Simulation summary

With B3LYP, we obtain for BaAlGeH (P3m1, trigonal) a calculated smallest direct gap of 2.268 eV.
With MS2, we obtain for NiSi3P4 (I-42m) (-1% biaxial strain in the (001) plane) a calculated smallest direct gap of 0.728 eV.
Calculations on RbYS2 (R-3m, rhombohedral) (in the unit cell of KYS2) with DFT (LDA) yield a calculated smallest direct gap of 2.476 eV.
Calculations on antifluorite Na2Se (under 2 GPa) with DFT-PBEsol yield a calculated smallest direct gap of 2.198 eV.
With GW (G0W0 from PBEsol), we obtain for AlPO4 (I-4, tetragonal) (under 8 GPa) a calculated smallest direct gap of 9.728 eV.
With DFT (LDA), we obtain for 2H-CuInO2 (P63/mmc, hexagonal) (under 2 GPa) a calculated smallest direct gap of 0.861 eV.
Calculations on cristobalite-like BPO4 (under 3 GPa) with PW91 yield a calculated smallest direct gap of 7.996 eV.
With GW (G0W0 from PBE), we obtain for Al3PAs2 (I-4m2, tetragonal) a calculated smallest direct gap of 2.496 eV.
Calculations on NiAs-type MgSe (P63/mmc, hexagonal) with SCAN yield a calculated smallest direct gap of 3.257 eV. As measured, MgSe (zincblende, F-43m) has a band gap of 4.0 eV.
Calculations on C40 CrSi2 (P6222) with DFT-PBEsol yield a calculated smallest direct gap of 0.526 eV. As measured, it has a smallest direct gap of 0.67 eV (optical absorption).
With GW (G0W0 from PBEsol), we obtain for zinc-blende CdSe (F-43m) (at 3 GPa) a calculated smallest direct gap of 1.339 eV. Measurements on CdSe (sphalerite, F-43m) at ambient pressure find a band gap of 1.7 eV (300 K, direct).
With DFT-r2SCAN, we obtain for zinc-blende ZnSe (uniaxial strain ε = -1.6% along [001]) a calculated smallest direct gap of 1.831 eV. In the lab, unstrained ZnSe (F-43m) shows a band gap of 2.8 eV (0 K).
Calculations on Li2CaGeO4 (I-42m, tetragonal) ((001) biaxial strain, ε∥ = +4.5%, ε⊥ = 0) with DFT-PBEsol yield a calculated smallest direct gap of 3.944 eV.
With GFN1-xTB (tight binding), we obtain for zinc-blende SiGe (F-43m) (-1.5% biaxial strain in the (001) plane, other dimensions held) a calculated smallest direct gap of 1.835 eV.
Calculations on hexagonal Li3P (P63/mmc, hexagonal) with DFT-HSE06 yield a calculated smallest direct gap of 2.891 eV.
With DFT-r2SCAN, we obtain for B2NP (P-4m2, tetragonal) (uniaxial strain ε = +0.5% along [001]) a calculated smallest direct gap of 0.720 eV.